Simulation summary

PBEsol+D3 predicts that a neutral Zn-on-Si antisite in ZnSiO3 in R32 (40-atom cell, from the pure elements) (remark: doubtful: it includes the strain energy of another functional's geometry) has an energy of formation of 6.1 eV. Experiment gives GeSb4Te7 (P-3m1) a = 4.21, c = 23.65 Å (hexagonal). rev-vdW-DF2 predicts that hexagonal GeSb₄Te₇ has a lattice parameter a of 4.306 angstrom and a unit-cell edge length c of 23.64 angstrom. SCAN gives a neutral Hf vacancy in HfTiO4 in P21212 (24-atom cell, from the pure elements) (remark: doubtful: it includes the strain energy of another functional's geometry) an energy of formation of 17.6 eV. rVV10 predicts that Sn_Sb (site 1 of 2) in ordered BiSbS₀.₅Te₂.₅ in Cm (1 of 6 replaced) (remark: doubtful) has a total spin moment ms of the cell of 0.297 μB and a largest on-site spin moment of 0.025 μB. r2SCAN meta-GGA predicts that the (010) surface of monoclinic CoGe in C2/m (9.3 Å film) has an electron work function of 4.9 eV. r2SCAN meta-GGA gives AsGa₂N in R3m (remark: doubtful: it includes the strain energy of another functional's geometry) an enthalpy of formation of -0.2 eV/atom. PBE+D3(BJ) gives a β′-CuZn(110) slab (t_film = 12.4 Å) a density of states N(E) averaged over approximately EF ± 0.2 eV of 0.280 states/eV per atom. rev-vdW-DF2 predicts that a nanosheet of As₃F₃Ni₂P₂ in Cm (2L) has a cleaving energy of 0.2 J/m².